Computed values

- amorphous SiO₂ with a surface OH density of 4.1 nm⁻², C atom (in C5H13O2Si; bonded to 3 H and O; one of 2 alike) of the adsorbed product of the step O-H* + Si(nPr)(OMe)3 → O-Si(nPr)(OMe)2* + MeOH, θ = 0.69 nm⁻²: HSE06 ΔSCF on r²SCAN+rVV10 geometries (remark: not checked against measurements; one small patch, and a learned potential made the glass; the surface is metastable, as it has a lower form; the product may have lower forms) core-level C 1s binding-energy shift (relative to C bonded to 3 H and O in gaseous Si(nPr)(OMe)3) 0.25 eV
- O-precovered Ru(0001) (0.25 ML, hcp sites, 2×2), C atom (bonded to 3 H and C; 2.4 Å above the adsorbate-free surface's top heavy atom) of intact adsorbed C2H6, θ = 0.99 nm⁻²: PBEsol ΔSCF on r²SCAN+rVV10 geometries (remark: not checked against measurements) C 1s core-level shift (CLS) referenced to C with 3 H and one C as neighbors in the free C₂H₆ molecule, with the surface's pre-adsorption work function added -1.16 eV